Crystal & Symmetry & Theory & Volume per atom [A^3/atom] \\
\hline
ZrSeS & P-4m2, No. 115 & N12 & 23.9 \\